First-principles data

Q: What does r²SCAN give for TbHoSi₂O₇ (C2, No. 5)?
A: The VB1–VB2 splitting is 0.08 eV.

Q: What does r2SCAN+rVV10 give for K₂CePd₃S₆ (Fmmm, No. 69)?
A: The VB1–VB2 splitting is 0.05 eV.

Q: What does r²SCAN give for BaB₂Se₆ (Cmce, No. 64)?
A: The VB1–VB2 splitting is 0.32 eV.

Q: What does r2SCAN+rVV10 give for C20H17ClN2O4 (P1)?
A: The VB1–VB2 splitting is 0.01 eV.

Q: What does r²SCAN give for MgAu₂O₄ (I4₁/a, No. 88)?
A: The VB1–VB2 splitting is 0.00 eV.

Task: estimate the r2SCAN+rVV10 result for C₁₁H₇NO₆ (P1̄, No. 2).
Answer: VB1–VB2 splitting 0.24 eV

Task: estimate the r2SCAN+rVV10 result for K₃AuS₂ (R3̄c, No. 167).
Answer: VB1–VB2 splitting 0.00 eV

Q: What does r²SCAN give for Na₂LiAg₃Cl₆ (C2/m, No. 12)?
A: The VB1–VB2 splitting is 0.00 eV.

Q: What does r²SCAN give for NaLiMgGe (F4̄3m, No. 216)?
A: The VB1–VB2 splitting is 0.00 eV.

Task: estimate the r2SCAN+rVV10 result for C₅H₅F₅O₂Zn (P1̄, No. 2).
Answer: VB1–VB2 splitting 0.01 eV

Task: estimate the r2SCAN+rVV10 result for NaCu3ZrTe4 (P-43m).
Answer: VB1–VB2 splitting 0.00 eV

Task: estimate the r2SCAN+rVV10 result for LiNd₅Se₈ (I4̄, No. 82).
Answer: VB1–VB2 splitting 0.00 eV

Q: What does r2SCAN+rVV10 give for SrSn₂Cl₆·5H₂O (C2/c, No. 15)?
A: The VB1–VB2 splitting is 0.00 eV.

Q: What does r2SCAN+rVV10 give for ZnIn2TeS3 (P1)?
A: The VB1–VB2 splitting is 0.29 eV.

Task: estimate the r2SCAN+rVV10 result for tellurium(IV) fluoride (P2₁2₁2₁, No. 19).
Answer: VB1–VB2 splitting 0.00 eV

Q: What does r2SCAN+rVV10 give for C₁₅H₁₃ClN₂O (P2₁, No. 4)?
A: The VB1–VB2 splitting is 0.00 eV.

Q: What does r²SCAN give for NaPb₂ScO₆ (R3, No. 146)?
A: The VB1–VB2 splitting is 0.00 eV.

Task: estimate the r²SCAN result for TmHfF7 (P21).
Answer: VB1–VB2 splitting 0.01 eV

Task: estimate the r2SCAN+rVV10 result for Rb₂KScI₆ (Fm3̄m, No. 225).
Answer: VB1–VB2 splitting 0.00 eV

Q: What does r²SCAN give for Ag₆TeS₂ (C2/c, No. 15)?
A: The VB1–VB2 splitting is 0.42 eV.

Q: What does r²SCAN give for Pb2(CO3)F2 (Pbcn)?
A: The VB1–VB2 splitting is 0.11 eV.

Task: estimate the r2SCAN+rVV10 result for Rb2SnAs2S6 (P-3).
Answer: VB1–VB2 splitting 0.12 eV

Q: What does r²SCAN give for NaBa₂CuO₄ (P4/mmm, No. 123)?
A: The VB1–VB2 splitting is 0.22 eV.

Q: What does r²SCAN give for Fr₂Na₃H₅ (C2/m, No. 12)?
A: The VB1–VB2 splitting is 0.04 eV.